When ZnAg2GeTe4 (space group I-4) is calculated with LDA, the V/N is 29.1 Å3/atom.
When SrSc2O4 (space group C2/m) is calculated with rVV10, the lowest optical phonon frequency at Γ (imaginary shown as negative) is 45.08 cm-1.
We ran r2SCAN+rVV10 on Co6NbTa (space group Fm-3m) (+1% biaxial strain parallel to (110)) and found that its density of states within about 0.2 eV of the Fermi energy is 0.716 states/eV per atom, its E(ε) − E(0) is 4.039 meV per atom and its average in-plane normal stress (+ tensile, − compressive) is 5.409 GPa.
When hexagonal ZrO (space group P-62m) (strained +5.4% in shear between [0001] and [1-100]) is calculated with GGA-PBEsol, the density of states within about 0.2 eV of the Fermi energy is 0.065 states/eV per atom, the E(ε) − E(0) is 16.26 meV per atom and the shear stress is 7.608 GPa.
When β-Sn (space group I41/amd) (+1% uniaxial strain along [100]) is calculated with MS-B86bl, the density of states within about 0.2 eV of the Fermi energy is 0.465 states/eV per atom and the Fermi-surface average of vF is 12.96 10⁵ m/s.
We ran r²SCAN on PtIr3Mo4 (space group Fmm2) and found that its calculated Eg is 0.00 eV.
We ran WC on NbW3TiC5 (space group P3m1) and found that its net spin moment is 0.00 μ_B/atom.
We ran HSE06 on Cu3ZrS4 (space group P-43m) and found that its lowest optical phonon frequency at Γ (imaginary shown as negative) is 54.89 cm-1.
When NbMoS2Se2 (space group Amm2) is calculated with GFN1-xTB (tight binding) (remark: doubtful: it relaxed to a cell whose proportions differ from the given one's by over 8%), the density of states within about 0.4 eV of the Fermi energy is 0.637 states/eV per atom.
We ran MS-B86bl on Cd2SrGe2 (space group I4/mmm) and found that its density of states within about 0.2 eV of the Fermi energy is 0.398 states/eV per atom.
Measurements on NaSe (Li2O2 type, P63/mmc) find a density of 3.35 g/cm³. We ran GGA-PBEsol on NaSe (space group Cmce) and found that its cell length a is 8.162 Å, its b-axis lattice constant is 8.607 Å, its c-axis length is 5.310 Å, its D_calc is 3.631 g cm⁻³ and its average nearest-neighbour interatomic distance is 2.728 Å.
We ran r²SCAN on Cs2HSeI (space group P21/m) (remark: without LO-TO splitting) and found that its highest phonon wavenumber at q = 0 (without LO–TO splitting) is 2373 cm-1.